Task: estimate the r2SCAN result for Cl occupying the oxygen site in amorphous 2:3:1 In-Ga-Zn oxide (charge +1, as a chloride ion, with Cl bonded to Ga at 2.26 Å, In at 2.49 Å, In at 2.92 Å) (remark: a learned potential made the glass).
Answer: highest harmonic vibrational frequency of the defect atoms (host fixed) 344 1/cm and net charge on that Cl (Bader partitioning) -0.67 e

Q: What does rev-vdW-DF2 on r2SCAN+rVV10 geometries give for single Au atom on free-standing monolayer 1H-WS₂ with a single W vacancy (remark: not checked against measurements; may not be converged; leaving the opening costs more)?
A: The energy barrier for passing through the monolayer from the landing site is 0.21 eV.